Calculated properties

r2SCAN+rVV10 run on amorphous InGaZnO4 with no adsorbates or capping groups, etch step *ZnCl + HCl(g) → *ZnCl-Cl + H (on 1 O) (HCl splitting its H-Cl bond; once the site has reacted with 1 HCl), at a site with one Zn that starts bonded to O at 1.96, O at 1.97, O at 2.05 and Cl at 2.30 Å, 1.16 nm² cell (remark: one patch of a glass that a learned potential made; the reference surface relaxed to a lower form) finished: Zn-Cl distance at the transition state (a bond that the reaction forms) = 2.90 Å, scissile Cl–H bond length in the transition structure = 1.44 Å, lower limit for the imaginary reaction-coordinate frequency of the activated complex = 220 cm^-1